| crystal | space group | case | functional | electron affinity [eV] |
|---|---|---|---|---|
| TiVO4 | C222_1 | (110)-oriented surface, d_slab = 13.8 Å | r2SCAN | 5.14 |
| MgCd3Zn2S6 | - | slab model of the (10-10) surface, film thickness ca. 12 Å, Miller–Bravais indices {11-20} in the underlying hexagonal lattice | HSEsol | 3.74 |